According to RPBE, a single Bi adatom on bare cubic TaN(100), distorted (remark: the same calculation in r2SCAN+rVV10 missed its lab check on barriers; a soft, vacancy-free slab, unlike the real crystal) has an adatom migration barrier for hopping in the most favourable direction of 0.289 eV.
At the PBEsol level, an isolated B adatom on Ag(100) (remark: the same calculation in r2SCAN+rVV10 missed its lab check on barriers; the saddle lies beneath the surface) shows an adatom migration barrier for hopping in the most favourable direction of 1.129 eV.
According to r²SCAN+rVV10, a single Ru adatom on C-covered Pt(111) (θ_C = 0.25 ML) (remark: not checked against measurements; the search for paths was incomplete; a lower route may have been missed; the program warned about an electronic state; the added element's arrangement is assumed) has an adatom migration barrier for hopping in the most favourable direction of 1.207 eV.
According to r²SCAN+rVV10, a single Co adatom on the Cu(111) surface alloy with 25 at.% Cr in the outermost layer (remark: not checked against measurements; functionals disagree on its spin; the added element's arrangement is assumed) has an adatom migration barrier for hopping in the most favourable direction of 0.417 eV and a surface exchange barrier of 0.825 eV.